Calculations on beta-caesium tin iodide with HSE yield a calculated band-gap energy of 0.71 eV.
With r²SCAN, we obtain for Ag3 F8 Zr1 (Pm-3m) a real part of the dielectric constant at a wavelength of 633 nm of 2.8 and a dielectric loss factor ε″ at 633 nm wavelength of 0.01.
Calculations on LiSnAsF6 (P3) with r2SCAN+rVV10 yield an occupation n_5s per Sn atom of 1.7, an occupied Sn 5s band center relative to the valence band maximum of -2.46 eV, an occupation n_5p per Sn atom of 0.8, an occupied Sn 5p band center relative to the valence band maximum of -2.92 eV, an occupation n_4s per As atom of 1.6 and an occupied As 4s band center relative to the valence band maximum of -7.66 eV.
Calculations on Ba1 Cd1 O12 P4 (P2_1/c) with r²SCAN yield an electron effective mass at 6° from c* of 0.55 m_e, an electron effective mass along [010] of 0.56 m_e and an electron m* at 6° relative to the a axis of 0.61 m_e.
With r²SCAN, we obtain for SrB2S4 (Cc) an E_form of -1.09 eV/atom.
Calculations on In2SiTe6 (C2/c) with r²SCAN yield a r2SCAN Eg w/o SOC of 0.88 eV.
With r²SCAN, we obtain for Au2 Mg8 Pd1 (C2/m) an imaginary dielectric function ε2 (interband only) at 3 eV of 6.7 and an imaginary dielectric function ε2 (interband only) at 5 eV of 2.2.
Calculations on Dy1 Zn2 (Imma) with r²SCAN yield an electric field gradient Vzz at Zn of 4.94 ×10²¹ V/m², an EFG asymmetry (Zn) of 0.03, a Zn quadrupolar coupling magnitude of 14.6 MHz and a max. NQR freq. (Zn) of 4.37 MHz.
Calculations on C4 Dy2 Fe1 (Ibam) with r²SCAN (remark: metallic, and in good metals electrons carry most of the heat) yield a bulk-to-shear modulus ratio of 2.20, a speed of longitudinal sound waves of 5.60 km s⁻¹, a transverse wave speed cT of 2.98 km s⁻¹, a vm of 3.33 km s⁻¹, a θD of 424 K and a minimum phonon thermal conductivity of 1.2 W/m·K.
Calculations on Cr1 In1 S3 (Cmc2_1) with r2SCAN+rVV10 shifted to the HSE06 gap yield a calculated offset of the absorption onset above the band gap of 0.33 eV, a direct absorption edge (α = 10 μm⁻¹) of 2.68 eV, a direct optical absorption coefficient α at λ = 589 nm of 0.00 per μm and an ideal PCE at 0.5 μm absorber thickness (direct transitions only) of 13.7 %.
With r2SCAN + SOC, we obtain for C13H12ClNO (P-1) a valence-band spin splitting Δv of 0.00 meV, a linear spin-splitting coefficient for holes of 0.00 eV Å, a SOC-induced conduction-band spin splitting of 0.00 meV and a coefficient α of the linear-in-k spin splitting in the conduction band of 0.00 eV Å.
Calculations on MgIrCu (Imma) with r²SCAN yield a magnetization of 0.081 T and an electron spin polarisation at εF of 29 %.
With HSE, we obtain for C21H12 (R3c) a calculated smallest direct band-gap energy Eg,dir of 3.60 eV and a calculated band gap with SOC of 3.60 eV.
With r2SCAN+rVV10 shifted to the HSE06 gap, we obtain for Cr1 Se6 Tl2 Zr2 (C2/m) a refractive index n (λ → ∞) of 3.46, a high-frequency relative permittivity of 12.0, a real refractive index (589 nm) of 3.05, a birefringence in the long-wavelength limit of 0.788, an optical birefringence at 589 nm of 0.441 and a direct absorption edge (α = 1 μm⁻¹) of 0.97 eV.
With r²SCAN, we obtain for Cu1 Hf4 Ir3 (I4/mmm) a maximum ρλ over the transport axes of 16.7 ×10⁻¹⁶ Ω m².
Calculations on Au1 Eu1 In1 (Pnma) with r²SCAN yield a bulk elastic modulus of 63 GPa.